Computed values

crystal & case & method & remark & IR intensity per cell with the field normal to the surface [km/mol] \\
\hline
α-cristobalite SiO2(101) with 4.9 single silanols per nm² & band of the O-H stretch of hydrogen-bonded OH bonded to La and Si (the higher in wavenumber of 2 such; one mode per cell) at the reacting site before the step La-O-H* + Hf(NMe2)4 → La-O-Hf(NMe2)3* + HNMe2 (earlier: LaCp3 binds at O-H and loses Cp as CpH, then H2O replaces the grafted group's Cp with OH, releasing CpH (twice)), 1.6 nm² cell & r²SCAN+rVV10 & not checked against measurements; other bonds also changed, which the equation doesn't show & 380 \\